Computed values

Q: What does r²SCAN+rVV10 + harmonic transition-state theory give for an O vacancy near the interface of amorphous Al2O3 on monolayer WSe2 (2.1 Å into the amorphous Al2O3 from interface 1, total charge +1, reaction: H in the O vacancy → the vacancy + H on a nearby anion) (remark: one path at one site in one model; may include a change elsewhere in the stack; an end point may not be fully relaxed; the path dips below its start; the reactants have a lower arrangement; only H's modes are counted, with one too many at the saddle; no tunnelling; not checked against measurements)?
A: The H/D KIE for the forward step at 125 °C is 0.7 and the H/D KIE for the forward step at 400 °C is 0.8.